crystal	theory	E_c(second layer) - E_c(first layer) [eV]	calculated E_g(first layer) [eV]	calculated E_g(second layer) [eV]
interface of β-Al0.5In0.25Ga1.25O3 with β-Al1.25In0.5Ga0.25O3 grown on β-Ga2O3(−201)	a dielectric-dependent hybrid + SOC	0.366	5.18	5.59